compound, symmetry, system, theory, remark, "distance from the Rh atom to its nearest neighbour, O (charge +3) [Å]", displacement of the Rh atom from the lattice site (charge +3) [Å]
rutile SnO2, P42/mnm, Rh on Sn's site, DD-RSH-CAM, this charge state isn't settled, 1.90, 0.13